Computed values

Task: estimate the transition-state theory on HSE06-D3(BJ)//r2SCAN+rVV10 result for the reaction O-[C3H9Si]* + Ru(acac)2(CO)2 → O-Ru(acac)(CO)2* + [C3H9Si]acac (Ru(acac)2(CO)2 = bis(acetylacetonato)dicarbonylruthenium) at a full inhibitor layer of (dimethylamino)trimethylsilane (bound by SiMe3(NMe2) + H* → SiC3H9* + C2H7N; 2.8 per nm²), less one molecule per cell, on amorphous SiO₂ surface with an OH density of 4.1 nm⁻² (1.45 nm² cell, gas at 10 Pa) (remark: not checked against measurements; a higher saddle may lie on the way; crowded by its periodic images; one patch of a glass that a learned potential made; the slab has a lower form; with estimated vibrations).
Answer: log10 of the site-normalized net reaction rate in s⁻¹ at 150 °C, with competing channels neglected -33.4, log10 of the site-normalized net reaction rate in s⁻¹ at 250 °C, with competing channels neglected -27.7 and log10 of the site-normalized net reaction rate in s⁻¹ at 350 °C, with competing channels neglected -23.9